PET-OMAD-S (machine-learned potential) predicts that GaAlSc₂N₄ [C2/m] (+1.2% biaxial strain in the (001) plane) has an energy relative to the unstrained cell of 3.113 meV/atom and a mean in-plane stress, positive in tension of 4.103 GPa.
r²SCAN predicts that Si₃Ge₂Sn [P3m1] (-2.4% uniaxial strain along [0001]) has an energy relative to the unstrained cell of 6.816 meV/atom and a uniaxial stress, positive in tension of -3.878 GPa.
r²SCAN predicts that AlGaPSb [Pmm2] (+1% biaxial strain in the (010) plane) has an energy relative to the unstrained cell of 2.140 meV/atom and a mean in-plane stress, positive in tension of 1.432 GPa.
r²SCAN gives Pb2O3 [P21/c] (+1% uniaxial strain along [100]) an energy relative to the unstrained cell of 0.552 meV/atom and a uniaxial stress, positive in tension of 1.129 GPa.
PET-MAD-S 1.6 (machine-learned potential) predicts that K2Li2ThO4 [C2/m] (-0.75% biaxial strain in the (001) plane) has an energy relative to the unstrained cell of 0.557 meV/atom and a mean in-plane stress, positive in tension of -0.785 GPa.
r²SCAN gives Pb₃SrS₄ [R3̄m] (+1% uniaxial strain along [1-100]) an energy relative to the unstrained cell of 0.548 meV/atom and a uniaxial stress, positive in tension of 0.657 GPa.
r2SCAN+rVV10 predicts that Mg2C3 [C2/m] (+3% biaxial strain in the (100) plane) has an energy relative to the unstrained cell of 7.981 meV/atom and a mean in-plane stress, positive in tension of 3.877 GPa.
SevenNet-l3i5 (machine-learned potential) predicts that Au₃Pt [C2/m] (+2.4% biaxial strain in the (001) plane, other dimensions held) has an energy relative to the unstrained cell of 20.38 meV/atom and a mean in-plane stress, positive in tension of 7.190 GPa.
PET-MAD-S 1.6 (machine-learned potential) gives B3 magnesium selenide (+0.75% biaxial strain in the (111) plane) an energy relative to the unstrained cell of 0.872 meV/atom and a mean in-plane stress, positive in tension of 0.681 GPa.
PBEsol gives ZnMgO₂ [Pmmn] (+0.75% biaxial strain in the (100) plane) an energy relative to the unstrained cell of 0.846 meV/atom and a mean in-plane stress, positive in tension of 2.536 GPa.
optPBE-vdW gives Sn₃TiS₃Se₅ [P3m1] (+0.8% uniaxial strain along [1-100]) an energy relative to the unstrained cell of 0.261 meV/atom and a uniaxial stress, positive in tension of 0.708 GPa.
SevenNet-0 (machine-learned potential) predicts that MgHg2ZnSe4 [R3m] (+1.6% uniaxial strain along [0001]) has an energy relative to the unstrained cell of 1.246 meV/atom and a uniaxial stress, positive in tension of 0.900 GPa.